DFT results

compound  case  method  remark  result
hydrogen-terminated 4H-SiC(0001) with a single Si–H bond on every outermost Si atom  Hf atom (in Cl3Hf; bonded to 3 Cl, and to Si of the surface) of the adsorbed product of the step Si-H* + HfCl4 → Si-HfCl3* + HCl, adsorption density 1.02 nm⁻²  r2SCAN ΔSCF on r2SCAN+rVV10 geometries  its lab check passed, but had no case like this; its calibration, in a metal, may not carry over; the product may have lower forms; less sure for a transition metal in a compound  core-level Hf 4f7/2 binding energy (from the vacuum level of the adsorbate-free surface, calibrated to one measured line) 22.28 eV
bare monoclinic HfO2(-111)  surface Hf atom (bonded to 6 O, and to F of the adsorbate; 1.2 Å below the adsorbate-free surface's top heavy atom) beside reacted hexafluoroacetylacetone (enol) (split into C5HF6O2 (on Hf) and H (on O)), coverage 0.76 per nm²  r2SCAN ΔSCF on r2SCAN+rVV10 geometries  its lab check passed, but had no case like this; its calibration, in a metal, may not carry over; other products may be lower; less sure for a transition metal in a compound  core-level Hf 4f7/2 binding energy (from the vacuum level of the adsorbate-free surface, calibrated to one measured line) 21.84 eV
bare Ge(100), with buckled dimers (p(2×2))  Hf atom (in C6H18HfN3; bonded to 3 N, and to 2 Ge of the surface) of the adsorbed product of the step Hf(NMe2)4 → Hf(NMe2)3* + NMe2*, coverage 0.78 per nm²  r2SCAN ΔSCF on r2SCAN+rVV10 geometries  its lab check passed, but had no case like this; its calibration, in a metal, may not carry over; the product may have lower forms; less sure, as electrons probably drifted into a level that the hole pulls down; less sure for a transition metal in a compound  core-level Hf 4f7/2 binding energy (from the vacuum level of the adsorbate-free surface, calibrated to one measured line) 20.70 eV
Si(100)-(2×1):H,OH with one of each on every dimer and all OH along the same edge of the row  Hf atom (bonded to 4 F, and to 2 O of the surface) of intact adsorbed HfF4, adsorption density 0.85 nm⁻²  PBEsol ΔSCF on r2SCAN+rVV10 geometries  its lab check passed, but had no case like this; its calibration, in a metal, may not carry over; less sure, as electrons probably drifted into a level that the hole pulls down; less sure for a transition metal in a compound  core-level Hf 4f7/2 binding energy (from the vacuum level of the adsorbate-free surface, calibrated to one measured line) 21.45 eV
α-cristobalite SiO₂ (101) with silanol number αOH = 4.9 nm⁻² (single silanols)  Hf atom (in C12H15HfS; bonded to 10 C and S, and to O of the surface) of the adsorbed product of the step O-Hf(MeCp)2(OMe)* + H2S → O-Hf(MeCp)2(SH)* + MeOH (earlier: Hf(MeCp)2Me(OMe) binds at O-H and loses Me as CH4), adsorption density 0.61 nm⁻²  r2SCAN ΔSCF on r2SCAN+rVV10 geometries  its lab check passed, but had no case like this; its calibration, in a metal, may not carry over; the product may have lower forms; less sure for a transition metal in a compound  core-level Hf 4f7/2 binding energy (from the vacuum level of the adsorbate-free surface, calibrated to one measured line) 21.71 eV
NH₂/NH-terminated β-Si₃N₄(0001) with 6.0 NH₂ nm⁻² and 6.0 NH nm⁻²  Hf atom (in C6H19HfN4; bonded to 3 N, and to 2 N of the surface) of the adsorbed product of the step N-Hf(NEtMe)3* + N2H4 → N-Hf(NEtMe)2(NHNH2)* + HNEtMe (earlier: Hf(NEtMe)4 binds at N-H and loses NEtMe as HNEtMe), adsorption density 0.67 nm⁻²  PBEsol ΔSCF on r2SCAN+rVV10 geometries  its lab check passed, but had no case like this; its calibration, in a metal, may not carry over; the product may have lower forms; less sure for a transition metal in a compound  core-level Hf 4f7/2 binding energy (from the vacuum level of the adsorbate-free surface, calibrated to one measured line) 18.85 eV
bare, unpassivated (110) RuAl  Hf atom (bonded to 4 Cl, and to Al of the surface) of intact adsorbed HfCl4, adsorption density 1.00 nm⁻²  RPBE ΔSCF on r2SCAN+rVV10 geometries  its lab check passed, but had no case like this; its calibration, in a metal, may not carry over; at best metastable, as a reacted form is lower; less sure for a transition metal in a compound  core-level Hf 4f7/2 binding energy (from the Fermi level, calibrated to one measured line) 15.47 eV
bare, unpassivated (100) TiN  Hf atom (bonded to 4 I, and to N of the surface) of intact adsorbed HfI4, adsorption density 0.86 nm⁻²  r2SCAN ΔSCF on r2SCAN+rVV10 geometries  its lab check passed, but had no case like this; its calibration, in a metal, may not carry over; less sure for a transition metal in a compound  core-level Hf 4f7/2 binding energy (from the Fermi level, calibrated to one measured line) 15.72 eV